{"compound": "rhombohedral Sb2Se3", "space_group": "R-3m", "system": "Sb and Se on each other's sites, charge: 0", "method": "r2SCAN+rVV10", "site-exchange energy for two neighboring atoms [eV]": 1.59}
{"compound": "Sm3Au3Bi4", "space_group": "I-43d", "system": "self-localized hole", "method": "r2SCAN+rVV10", "remark": "no self-trapped carrier was found", "polaron binding energy [eV]": 0.00}
{"compound": "Nb2Cr2C3(001)", "space_group": "C2/m", "system": "top layer Cr, then C", "method": "r2SCAN", "E_vac − E_F [eV]": 4.25}
{"compound": "TlCd(NO2)3", "space_group": "R3", "system": "O_i center", "method": "r2SCAN with HSE06 band edges", "transition level ε(+/0) measured from the VBM [eV]": 0.20, "transition level ε(+/0) measured down from the CBM [eV]": 3.66, "transition level ε(0/-) measured from the VBM [eV]": 1.24, "transition level ε(0/-) measured down from the CBM [eV]": 2.62, "transition level ε(-/2-) measured from the VBM [eV]": 3.25, "transition level ε(-/2-) measured down from the CBM [eV]": 0.60}
{"compound": "Ca2Sb2O7", "space_group": "Imma", "system": "(001) surface, ending in O over 2 O and, on the other side, ending in 4 O over Ca2Sb2", "method": "r2SCAN", "avg. surface energy γ_s [J/m2]": 1.64, "average tensile surface stress (τ_11 + τ_22)/2 [N/m]": 0.1}
{"compound": "marcasite-type FeSe2", "space_group": "Pnnm", "system": "self-trapped electron", "method": "r2SCAN", "remark": "no self-trapped carrier was found", "polaron binding energy [eV]": 0.00}
{"compound": "Al2CS", "space_group": "I-42d", "system": "C vacancy", "method": "DD-RSH-CAM", "remark": "further charges may be stable", "transition level ε(2+/+) measured from the VBM [eV]": 1.84, "transition level ε(2+/+) measured down from the CBM [eV]": 1.07, "transition level ε(+/0) measured from the VBM [eV]": 2.06, "transition level ε(+/0) measured down from the CBM [eV]": 0.85}
{"compound": "4H-SiC", "space_group": "P63mc", "system": "B on C's site next to interstitial C", "method": "HSE06", "total spin moment for q = -1 [μ_B]": 0}
{"compound": "Ga4SiO8", "space_group": "C2/m", "system": "Cl_O center, on the 4i (0.35, 0, 0.54) site", "method": "r2SCAN with HSE06 band edges", "number of unpaired spins in charge state +1": 0.00, "number of unpaired spins in charge state 0": 1, "number of unpaired spins in charge state -1": 0.00}
{"compound": "BaSb2O6(10-10)", "space_group": "P-31m", "system": "top layer half a plane of BaO2, then Sb, from the bulk band edges", "method": "r2SCAN", "IP [eV]": 6.96}
{"compound": "WSiO5(10-1)", "space_group": "C2/c", "system": "top layer half a plane of SiO, then O, from the bulk band edges", "method": "HSE06", "IP [eV]": 10.23}
{"compound": "Cr23C6-type Co23B6(111)", "system": "top layer 3 Co, then 3 Co and 3 B", "method": "r2SCAN", "surface energy γ [J/m2]": 2.40}
{"compound": "SmCo4B4", "space_group": "P42/n", "system": "neutral V_Co center, Co-rich growth conditions", "method": "r2SCAN", "energy of formation [eV]": 2.45}
{"compound": "BaLaCuSe3(101)", "space_group": "Pnma", "system": "top layer Cu, then half a plane of Se and Se", "method": "r2SCAN+rVV10", "outward relaxation of surface Cu atoms relative to the slab center [angstrom]": -0.51}
{"compound": "BiNiSe(110)", "space_group": "P213", "system": "top layer half a plane of Se, then Ni", "method": "r2SCAN", "half the trace of the surface stress tensor (tensile positive) [N/m]": 1.4}
{"compound": "Sr3SbBO3", "space_group": "P63/mmc", "system": "O on Sb's site, in the growth that favours it most", "method": "r2SCAN with HSE06 band edges", "defect formation energy of the +1 charge state for E_F at the valence band edge [eV]": 1.26, "defect formation energy of the 0 charge state for E_F at the valence band edge [eV]": 2.69, "defect formation energy of the -1 charge state for E_F at the valence band edge [eV]": 4.98, "defect formation energy of the -2 charge state for E_F at the valence band edge [eV]": 8.04}
{"compound": "Ba2Bi2O7", "space_group": "Imma", "system": "Sn_Bi center, 4d site at (0.25, 0.25, 0.75)", "method": "HSE06", "transition level ε(+/-) measured from the VBM [eV]": 0.78, "transition level ε(+/-) measured down from the CBM [eV]": 0.65}
{"compound": "Sr3V0.75Ti1.25O7", "space_group": "I4/mmm", "system": "random substitutional alloy", "method": "r2SCAN+U", "mixing enthalpy [meV per atom]": -3.7, "interaction parameter Ω [eV per shared site]": -0.095, "mass density [g cm⁻³]": 5.11, "(V − V_Vegard)/V_Vegard [%]": 0.0}
{"compound": "hexagonal Mn5Si3", "space_group": "P63/mcm", "system": "(0001) surface, ending in Mn3Si3 over 2 Mn and, on the other side, ending in 2 Mn over Mn3Si3", "method": "r2SCAN", "avg. surface energy γ_s [J/m2]": 1.74, "average tensile surface stress (τ_11 + τ_22)/2 [N/m]": 0.7}
{"compound": "Li4Ga3Si3O12Br", "space_group": "P-43n", "system": "(211) surface, ending in O over O, half a plane of Li, Li (out of LiO) and GaSiO, from the bulk band edges", "method": "r2SCAN", "IP [eV]": 7.95}
{"compound": "CdZn2S3", "space_group": "Cc", "system": "self-trapped electron polaron", "method": "r2SCAN", "remark": "no self-trapped carrier was found", "polaron binding energy [eV]": 0.00}
{"compound": "BaNb8O14(110)", "space_group": "Pbam", "system": "top layer half a plane of Ba2O2, then Nb, from the bulk band edges", "method": "HSE06", "conduction band minimum below the vacuum level [eV]": 3.09}
{"compound": "Y3InO6", "space_group": "R-3", "method": "r2SCAN with HSE06 band edges", "p-type pinning energy E_pin(p) − E_VBM [eV]": 0.67, "n-type Fermi-level limit below the conduction band edge [eV]": 0.83}
{"compound": "Ag2P3", "space_group": "C2/m", "system": "Si_P center, 4i site at (0.32, 0, 0.03), under the growth conditions most favorable for the defect", "method": "r2SCAN with HSE06 band edges", "midgap formation energy [eV]": 0.86}